Simulation summary

mBEEF gives Cs2SnCl3Br (I4mm) (remark: doubtful: it includes the strain energy of another functional's geometry) a formation energy per atom of -1.77 eV atom⁻¹.

r2SCAN+D3(BJ) gives a free-standing 2D crystal of ordered TiS$_{0.5}$Te$_{1.5}$ (Pm) (1-layer slab) a formation energy per atom of -0.92 eV atom⁻¹.

HSE06 predicts that ordered Li$_2$SiSe$_{0.5}$S$_{2.5}$ (Cm) (remark: doubtful: it includes the strain energy of another functional's geometry) has a formation energy per atom of -1.12 eV atom⁻¹.

PBEsol gives ordered Ga$_{0.4}$Al$_{0.6}$Sb (Cm) a formation energy per atom of -0.11 eV atom⁻¹.